Computed values

[PET-MAD-S 1.6 (machine-learned potential)] spinel MgTi2O4, -1% [001] uniaxial strain: volume = 10.8 Å³/atom